{"compound": "Ni2PtRhO8", "space_group": "P2/m", "system": "(10-1) surface, slab: large", "method": "RPBE", "ΔE_ads(OH) at the RPBE level [eV]": 1.55, "ΔE_ads(OOH) at the RPBE level [eV]": 4.42, "ΔE_OH* − ΔE_OOH* calculated with RPBE [eV]": -2.86}
{"compound": "monoclinic sodium tetratitanate (Na2Ti4O9)", "space_group": "#11", "method": "r²SCAN+rVV10", "magnetic moment per atom [μB/atom]": 0.00}
{"compound": "triclinic Zn20Ge2Si18AsN39", "space_group": "#1", "method": "r2SCAN", "formation energy per atom [eV atom⁻¹]": -0.85}
{"compound": "orthorhombic silver sulfide (Ag2S)", "space_group": "#19", "system": "(110)-oriented surface", "method": "r2SCAN", "specific surface energy [J m-2]": 0.37}